{"formula": "BaLu2Se5Zn", "sg": "I4/mcm", "xc": "DFT-PBEsol", "remark": "without LO-TO splitting", "highest phonon wavenumber at q = 0 (without LO–TO splitting) [cm-1]": 280}
{"formula": "SnSi3", "sg": "P3m1", "case": "at 2 GPa", "xc": "hybrid DFT (HSE06)", "computed bandgap [eV]": 0.45}
{"formula": "PtAgCu2", "sg": "P4mm", "xc": "EAM (force field)", "remark": "doubtful: it relaxed to a cell whose proportions differ from the given one's by over 8%", "frequency of the lowest Γ-point optical mode (negative values denote imaginary frequencies) [cm-1]": 84.94}
{"formula": "B2FeV", "sg": "Amm2", "case": "at 10 GPa", "xc": "DFT-PBEsol", "V/N [Å³ per atom]": 8.1}